First-principles data

With LAK ΔSCF on r2SCAN geometries, we obtain for a Pt atom (bonded to 1 O at 2.00 Å and 9 Pt at 2.70 to 2.96 Å; bonded to the added O; in the electrode's outer plane) at interstitial O (1.9 Å into the monoclinic HfO2(010) from the electrode's outer plane) in a stack of monoclinic HfO<sub>2</sub>(010) between platinum(111) electrodes (remark: atoms' shifts narrowly missed their lab check; one small model of the interface) a Pt 4f BE shift vs. the same atom without the defect of 0.63 eV.